Computed values

* BiF2Cl (001) surface [Cmcm], 3.6 Å thick film: vdW-DF3-opt1 electron affinity 5.16 eV
* lanthanum(III) selenide (0001) surface [R-3c], 13.0 Å thick film: PBEsol electron affinity 4.57 eV
* SnPt2S2Se4 [C2/m], isolated sheet, 2 layers thick: r2SCAN electron affinity 4.68 eV
* SiGe [Cm], (010) surface, 3.9 Å film, hydrogen-capped: PBEsol electron affinity 3.02 eV
* Pb5S2SeTe2 (010) surface [Imm2], 9.3 Å thick film: r2SCAN electron affinity 3.55 eV
* Al2SbBi (110) surface [I-42d], 13.3 Å thick film: PBEsol electron affinity 4.13 eV
* InAlO3, (100)-cut slab, around 10 Å in thickness, indices relative to the ordered structure's axes, outermost O exchanged for Se: LDA electron affinity 4.83 eV
* W2STe3 [Pm], isolated sheet, 1-layer: rev-vdW-DF2 (remark: doubtful) electron affinity 4.85 eV
* Mg2CoBr6 [P-31m], isolated sheet, 1-layer: vdW-DF2 electron affinity 5.76 eV
* cerium disulfide (100) surface [P4/nmm], 16.0 Å thick film: HSE06 (remark: doubtful: this k-mesh is coarse for a metal) electron affinity 6.08 eV
* Mg3ZnO4 (010) surface [Cm], 8.2 Å thick film: HSE06 electron affinity 2.41 eV
* Ag2CdSiSeTe3 (010) surface [Cm], 8.8 Å thick film: HSE06 electron affinity 4.16 eV
* MgZn3O4 (010) surface [P2_1/m], 4.5 Å thick film: HSE06 electron affinity 4.22 eV
* Ga2BAs2Sb (100) surface [Imm2], 7.8 Å thick film: r2SCAN electron affinity 4.41 eV
* silver aluminate (100) surface [Pna2_1], 13.4 Å thick film: r²SCAN+D3(BJ)-ATM electron affinity 4.59 eV
* SrZnOTe (100) surface [Cmc2_1], 6.4 Å thick film: HSE06 electron affinity 2.25 eV